carbon (C), boron interstitial migration, diamond-cubic, -1 charge state, unpaired electrons: 2 by RPA+ on HSE06's orbitals (remark: The program warned of lost_moment) => E_m (3D) 4.03 eV